Simulation summary

crystal & symmetry & case & theory & result \\
\hline
O6 Sc2 Sr1 Ti1 & P-3m1, no. 164 & at the lattice parameters of SrSc2HfO6 & r2SCAN & avg. NN distance rNN 2.091 Å; average Ti-site bond length (8 nearest neighbors) 2.169 Å \\
Al1 As3 In2 & P3m1, no. 156 & at the lattice parameters of In2AlP3 & r2SCAN & avg. NN distance rNN 2.461 Å; average As-site bond length (4 nearest neighbors) 2.496 Å \\
Al3 Ru6 Ta1 Zr2 & Cmmm, no. 65 & at the lattice parameters of Zr2TaRu6In3 & r2SCAN & avg. NN distance rNN 2.738 Å; average distance from the Al site to its first coordination shell 2.905 Å \\
P2 Sc1 Ta1 & R-3m, no. 166 & at the lattice parameters of ScZrP2 & r2SCAN & avg. NN distance rNN 2.624 Å; average Ta-site bond length (6 nearest neighbors) 2.599 Å \\